Q: What does DFT-PBEsol give for BaSrMg4Ti4O14 (#8)?
A: The mixing energy relative to SrMg2Ti2O7 and BaMg2Ti2O7 in the Cm structure is 0.881 meV atom⁻¹.